Computed values

According to r2SCAN+rVV10 on rev-vdW-DF2 geometries, an ordered monolayer of the thiol C12H10S (R-SH → RS* + H*, R = biphenyl-4-yl, H* on a surface anion) on clean GaN(10-10) surface (4.06 molecules per nm², 2 per cell) (remark: not checked against measurements) has an energy of reaction per attached molecule starting from the unfunctionalised substrate and the gas (negative if downhill) of -3.59 eV.

At the r2SCAN+rVV10 on rev-vdW-DF2 geometries level, an ordered monolayer of the carboxylic acid C8H8O2 (R-COOH → RCOO* + ½ H2, R = benzyl) on bare Au(111) (4.58 molecules per nm², 2 per cell) (remark: not checked against measurements; without the herringbone reconstruction) shows an energy of reaction per attached molecule starting from the unfunctionalised substrate and the gas (negative if downhill) of -0.22 eV and a substrate work function before coating of 5.29 eV.